DFT results

threefold-coordinated C atom (Si_3≡C•) near the interface of SiO2 on polar 4H-SiC faces, 0.8 Å into the 4H-SiC from interface 2, the C face, (000-1), of 4H-SiC against SiO2, total charge 0, reaction: C-H + H2O → C-OH + H2
functional: HISS
remark: one path at one site in one model; an end point may not be fully relaxed; the reactants have a lower arrangement; not checked against measurements
forward energy barrier: 6.51 eV
total-energy change from initial to final state: 2.43 eV

a Si dangling bond (backed by three Si) near the interface of SiO2 on Si0.75Ge0.25(001) strained to Si, 0.8 Å into the Si0.75Ge0.25 from interface 2, total charge -1, reaction: Si-H → H in one of that atom's back bonds
functional: DFT (r2SCAN)
remark: one path at one site in one model; a carrier stays in the bands, so the reacting atoms have another charge; the same calculation in HSE06 missed its lab check
forward energy barrier: 1.70 eV
reverse energy barrier: 0.27 eV
total-energy change from initial to final state: 1.43 eV

dangling bond of N3≡Si• type near the Si3N4 interface with both polar faces of GaN, 5.1 Å into the amorphous Si3N4 from interface 2, the N face, (000-1), of GaN against Si3N4, total charge 0, reaction: Si-H → bare Si + H on a nearby anion
functional: hybrid DFT (HSE06)
remark: one path at one site in one model; more than one step, with one saddle converged; not checked against measurements
forward energy barrier: 2.05 eV
reverse energy barrier: 0.65 eV

Si_2O≡Si dangling bond near the interface in Si(001)/SiO2/HfO2, 0.6 Å into the Si from interface 1, the upper (001) face of Si against SiO2, total charge 0, reaction: Si-H → bare Si + H in a nearby bond
functional: DFT (r2SCAN)
remark: one path at one site in one model; the same calculation in HSE06 missed its lab check
forward energy barrier: 3.01 eV

near-interface Si dangling bond backed by three Si, SiO2 on Si(001), 0.7 Å into the Si from interface 2, total charge +1, reaction: Si-H + H in a bond of the channel → bare Si + H2
functional: DFT (r2SCAN)
remark: one path at one site in one model; the reactants have a lower arrangement; the same calculation in HSE06 missed its lab check
forward energy barrier: 0.64 eV
total-energy change from initial to final state: 0.27 eV

oxygen atom at a regular site near the amorphous SiO2/amorphous InGaZnO4 interface, 1.6 Å into the amorphous SiO2 from interface 1, total charge +1, reaction: O-H → H on another O, sought towards the channel's middle
functional: HISS
remark: one path at one site in one model; not checked against measurements
forward energy barrier: 0.18 eV
reverse energy barrier: 0.53 eV
total-energy change from initial to final state: -0.35 eV

near-interfacial V_O in an amorphous Al2O3/InGa3Zn2O8 bilayer, both layers amorphous, 1.9 Å into the amorphous Al2O3 from interface 2, total charge +2, reaction: H in the O vacancy + H on a nearby anion → the vacancy + H2
functional: DFT (r2SCAN)
remark: one path at one site in one model; not checked against measurements
forward energy barrier: 1.04 eV
reverse energy barrier: 0.58 eV
total-energy change from initial to final state: 0.45 eV

near-interfacial V_O in an amorphous Al2O3/InGaZnO4 bilayer, both layers amorphous, 1.5 Å into the amorphous InGaZnO4 from interface 1, total charge +1, reaction: H in the O vacancy → the vacancy + H on a nearby anion
functional: hybrid DFT (HSE06)
remark: one path at one site in one model; not checked against measurements
forward energy barrier: 1.38 eV
reverse energy barrier: 1.18 eV
total-energy change from initial to final state: 0.20 eV

oxygen vacancy near the interface of silicon (001) with Si4O5N2, 0.3 Å into the amorphous Si4O5N2 from interface 1, total charge 0, reaction: Si-Si + HF → Si-F + H-Si
functional: r2SCAN+rVV10
remark: one path at one site in one model; the reactants have a lower arrangement; not checked against measurements
forward energy barrier: 0.34 eV
total-energy change from initial to final state: -2.31 eV

V_O defect in the vicinity of the interface between Al2O3 and the Ga-terminated (001) surface of GaAs, 5.8 Å into the amorphous Al2O3 from interface 1, the upper cation-terminated (001) face of GaAs against Al2O3, total charge +1, reaction: H in the O vacancy → the vacancy + H on a nearby anion
functional: DFT (r2SCAN)
remark: one path at one site in one model; an end point may not be fully relaxed; not checked against measurements
forward energy barrier: 2.22 eV
reverse energy barrier: 0.28 eV
total-energy change from initial to final state: 1.94 eV

a regular In-O bond near the interface of amorphous Al2O3 on amorphous In3GaZn2O8, 3.3 Å into the amorphous In3GaZn2O8 from interface 2, total charge 0, reaction: In-O + H2O → In-OH + H-O
functional: hybrid DFT (HSE06)
remark: one path at one site in one model; an end point may not be fully relaxed; not checked against measurements
forward energy barrier: 0.41 eV
reverse energy barrier: 0.74 eV
total-energy change from initial to final state: -0.33 eV

oxygen vacancy near the interface of germanium (001) with GeO2, 0.6 Å into the amorphous GeO2 from interface 1, total charge 0, reaction: Ge-Ge + HF → Ge-F + H-Ge
functional: DFT (r2SCAN)
remark: one path at one site in one model; the bonds that change differ from those named; may include a change elsewhere in the stack; not checked against measurements
forward energy barrier: 0.94 eV